Formula; Case; Functional; Remark; ΔE_diss(0 K) [eV]
the gas-phase dissociation Ta(SiH3)Cl4⁺ (rearranged) → TaCl4⁺ + SiH3; -; ωB97M-V//ωB97X-D3(BJ); not checked against measurements; 1.24
the gas-phase dissociation NbBr⁻ → Nb + Br⁻; -; ωB97M-V//ωB97X-D3(BJ); "not checked against measurements; a ground state's spin is unsure"; 1.72
the gas-phase dissociation Mo(CO)4(CNMe)⁺ → Mo(CO)3(CNMe) + CO⁺; CNMe: methyl isocyanide; ωB97M-V//ωB97X-D3(BJ); "not checked against measurements; far from the other functionals"; 8.70
the gas-phase dissociation SiFClI2⁺ → SiFI2⁺ + Cl; -; ωB97M-V//ωB97X-D3(BJ); not checked against measurements; 2.50
gas-phase dissociation BMe3(PH3)⁻ (in loosely held pieces) → BMe2(PH3) + CH3⁻; -; ωB97M-V//ωB97X-D3(BJ); "not checked against measurements; the ion is at best metastable; a dipole-bound anion wouldn't show in this basis"; 3.48
PHCl2⁺ → PCl2⁺ + H (gas phase); -; ωB97M-V//ωB97X-D3(BJ); not checked against measurements; 1.92
gas-phase dissociation 4-MeOC6H4NH2⁻ (in loosely held pieces) → C6H6N⁻ (SMILES Nc1cc[c]cc1) + OCH3; parent molecule: 4-methoxyaniline; ωB97M-V//ωB97X-D3(BJ); "not checked against measurements; the ion is at best metastable"; 2.68
gas-phase dissociation CH2=NH⁺ → HCNH⁺ + H; parent molecule: methanimine; ωB97M-V//ωB97X-D3(BJ); not checked against measurements; 1.27
gas-phase dissociation ZnMe(CH2tBu)⁺ → Zn(CH2tBu) + CH3⁺; -; ωB97M-V//ωB97X-D3(BJ); not checked against measurements; 4.56
the gas-phase dissociation TaO2H⁻ → TaO2 + H⁻; -; ωB97M-V//ωB97X-D3(BJ); not checked against measurements; 4.56
gas-phase dissociation MoCpMe(CO)⁺ → MoCp(CO)⁺ + CH3; -; ωB97M-V//ωB97X-D3(BJ); not checked against measurements; 2.62
gas-phase reaction CFBrI⁻ → CFI + Br⁻; -; ωB97M-V//ωB97X-D3(BJ); not checked against measurements; 1.15
removal of a neutral CF2 fragment from C2F3I⁺ in vacuum to leave CFI⁺; parent molecule: trifluoroiodoethylene; ωB97M-V//ωB97X-D3(BJ); not checked against measurements; 3.83
the gas-phase dissociation TaCl4(NC4H8)⁻ → TaCl4⁻ + NC4H8; ligand: pyrrolidino; ωB97M-V//ωB97X-D3(BJ); "not checked against measurements; a ground state's spin is unsure"; 3.41
gas-phase dissociation SiH3(hmds)⁺ → SiH3⁺ + hmds; hmds: bis(trimethylsilyl)amido; ωB97M-V//ωB97X-D3(BJ); not checked against measurements; 4.28
the gas-phase dissociation W(NH2)⁺ → W + NH2⁺; -; ωB97M-V//ωB97X-D3(BJ); "not checked against measurements; includes a large, rough spin-orbit shift; a ground state's spin is unsure"; 8.10
gas-phase dissociation HfF4(AsH3)⁺ (in loosely held pieces) → HfF3(AsH3) + F⁺; -; ωB97M-V//ωB97X-D3(BJ); not checked against measurements; 14.83
removal of a neutral PH3 fragment from SiCl2(PH3)⁺ in vacuum to leave SiCl2⁺; -; ωB97M-V//ωB97X-D3(BJ); not checked against measurements; 1.94
the gas-phase dissociation Li(O2CH)⁺ (rearranged) → Li⁺ + O2CH; -; ωB97M-V//ωB97X-D3(BJ); not checked against measurements; 1.44
the gas-phase dissociation AsH(CF3)⁺ (rearranged) → AsH + CF3⁺; -; ωB97M-V//ωB97X-D3(BJ); not checked against measurements; 2.72
gas-phase fragmentation of SbCl4⁺ to Cl⁺ and neutral SbCl3; -; ωB97M-V//ωB97X-D3(BJ); not checked against measurements; 5.68
SiF3(NH3)⁺ → SiF2(NH3)⁺ + F (gas phase); -; ωB97M-V//ωB97X-D3(BJ); not checked against measurements; 6.81
gas-phase dissociation AlMe2(hfac)⁻ → AlMe(hfac)⁻ + CH3; hfac: hexafluoroacetylacetonato; ωB97M-V//ωB97X-D3(BJ); "not checked against measurements; a ground state's spin is unsure"; 3.48
gas-phase dissociation InMe2(AsH3)⁻ → InMe(AsH3) + CH3⁻; -; ωB97M-V//ωB97X-D3(BJ); not checked against measurements; 2.33
gas-phase dissociation SiH2=NH⁻ → SiHNH + H⁻; parent molecule: silanimine; ωB97M-V//ωB97X-D3(BJ); not checked against measurements; 3.02
gas-phase dissociation GeH2MeCl⁺ → GeH2Cl + CH3⁺; -; ωB97M-V//ωB97X-D3(BJ); not checked against measurements; 2.90
gas-phase reaction SiHFBrI⁻ → SiHBrI + F⁻; -; ωB97M-V//ωB97X-D3(BJ); not checked against measurements; 4.02
SnH2Br⁺ → SnHBr⁺ + H (gas phase); -; ωB97M-V//ωB97X-D3(BJ); not checked against measurements; 2.83
gas-phase dissociation BH(OEt)⁺ → B(OEt)⁺ + H; -; ωB97M-V//ωB97X-D3(BJ); not checked against measurements; 5.05
gas-phase dissociation GeEtCl2⁺ → GeCl2 + C2H5⁺; -; ωB97M-V//ωB97X-D3(BJ); not checked against measurements; 1.58
gas-phase dissociation GaH2Ph⁺ → GaH2⁺ + Ph; -; ωB97M-V//ωB97X-D3(BJ); not checked against measurements; 1.78
the gas-phase dissociation SiF2(NHtBu)⁻ → SiF(NHtBu)⁻ + F; -; ωB97M-V//ωB97X-D3(BJ); not checked against measurements; 6.58